Calculated properties

formula & symmetry & case & theory & remark & result \\
\hline
amorphous SiO$_{2}$ film surface with an areal OH density of 4.1/nm² & - & reaction [C2H3O2]* + Ru(dmbd)(CO)3 → [C2H3O2]Ru(dmbd)(CO)2* + CO (Ru(dmbd)(CO)3 = tricarbonyl(2,3-dimethylbutadiene)ruthenium) at a full inhibitor layer of acetic acid (bound by AcOH + OH* → C2H3O2* + H2O; 3.4 per nm²), in-plane cell area 1.45 nm² & r²SCAN+rVV10 & an unconfirmed saddle; one patch of a glass that a learned potential made; the slab has a lower form & partial charge of the reacting O atom at the transition state from Bader analysis -1.23 e; partial charge of the reacting Ru atom at the transition state from Bader analysis 0.86 e; partial charge of the reacting C atom at the transition state from Bader analysis 1.13 e \\
MoO2Cl2 adsorbed on hydroxylated anatase TiO2(001), with 4.7 terminal OH per nm² & - & coverage 0.78 per nm², intact & r²SCAN+rVV10 & distant slab atoms move, so it may depend on the cell's size; the real surface's reconstruction is left out & shortest Cl-Ti bond length between adsorbate and surface 2.54 Å; shortest O-Ti bond length between adsorbate and surface 2.19 Å; shortest Mo-O bond length between adsorbate and surface 1.93 Å; largest change in Mo-Cl bond length on adsorption 0.250 Å; largest change in Mo-O bond length on adsorption 0.071 Å \\
monoclinic HfO2 & P21/c & interstitial N, charge +2, spin 1/2, about C1 symmetry, nucleus: Hf with 7 O at 2.03 to 2.43 Å, 3.28 Å from the atom with the most spin & PBEsol on HSE06 geometries & - & spin-up minus spin-down electron count in the atom's Voronoi cell 0.010 electrons \\
otherwise H-passivated (110) surface of Ge & - & band of the Ge-H stretch of GeH bonded to three Ge (one mode per cell) at the reacting site before the step SiH4(g) → SiH3* + H* (at two bonded surface atoms (bare Ge and bare Ge)), 1.4 nm² per periodic cell & PBEsol & - & ⟨d⟩ of the stretching bonds 1.558 Å \\
electron-induced loss of a singly charged chlorine cation from gas-phase IrCl4 leaving neutral IrCl3 and 2 free electrons & - & - & r²SCAN-D4//ωB97X-D3(BJ) & not checked against measurements & 0 K thermochemical limit for the reaction 15.66 eV \\
Mg-Ta co-doped wurtzite AlN with 16.7% Mg and 8.33% Ta on the cation sites & - & (0001) layer biaxially strained by +1%, one quasi-random Al$_{36}$Mg$_{8}$Ta$_{4}$N$_{48}$ structure, one polar domain & PBEsol & the same calculation in r2SCAN+rVV10 missed its lab check & d33,f (clamped film, out-of-plane) 9.46 pm/V \\
anatase TiO2 with 1 Be for Ti and 1 O vacancy in 16 formula units & - & lowest arrangement found, stress-free, space group P1, the ideal anatase cell's axes a ≤ b, single domain at 0 K and fixed strain & LDA & the same calculation in r2SCAN+rVV10 missed its lab check; the cell is polar, so this may be a frozen ferroelectric's response & mean zero-frequency dielectric permittivity ε(0) 35.8; static κ along the a axis 41.6; static dielectric tensor component ε$_{bb}$ 42.5; static k value in the c direction 23.2 \\
Al(CH$_{3}$)$_{2}$I on Mo(321) & - & - & detailed balance with unit sticking on r²SCAN+rVV10//rev-vdW-DF2 & the same calculation in rev-vdW-DF2 missed its lab check on binding energies; some starts fell apart, so it may be short-lived & common logarithm of the desorption rate coefficient k$_{des}$ in s⁻¹ at 200 °C -18.5; common logarithm of the desorption rate coefficient k$_{des}$ in s⁻¹ at 300 °C -12.0; common logarithm of the desorption rate coefficient k$_{des}$ in s⁻¹ at 400 °C -7.5 \\